Calculated properties

compound  system  theory  remark  result
β-ZrF4(100)  reaction Zr(PMe3)* + PMe3(g) → Zr(PMe3)2* at a top Zr atom (originally bonded to 6 F), 1.54 nm² cell  HSE06-D3(BJ)//r²SCAN+rVV10  not checked against measurements; a state may be metastable  ligand uptake energy (negative = exothermic) -0.40 eV
interstitial H at the metastable form of the coincidence interface of tetragonal MoSi2(110) with O-terminated α-quartz SiO2(0001)  one solute atom per 1.59 nm², matched at 9:7 surface cells, rotated by 19°, SiO2 strained by 4.4% and 4%  r²SCAN  this method missed its lab check; an idealized interface, with no sites tried inside the SiO2; the partner has distorted; the clean interface may be only metastable; the host has moments that may be an artifact; the fracture surfaces are metastable; the conductor would break within itself first; the bare oxygen-rich face may have a lower form  free-surface minus interface segregation energy per solute atom (Rice-Wang, negative = embrittling), with the solute on the MoSi2 fracture surface -0.01 eV; shift in the work of separation per unit interface area due to segregation, for cleavage leaving the solute on MoSi2 0.00 J m-2